Calculated properties

SCAN predicts that monoclinic Li2GeS3 (space group Cc) (sheared by +3.38% between the [001] and [010] axes) (remark: doubtful) has a conduction-band effective mass of 1.35 mₑ. DFT-PBE gives tetragonal La2TiScO6 (space group P4/mmm) a volume of 13.0 Å3/atom.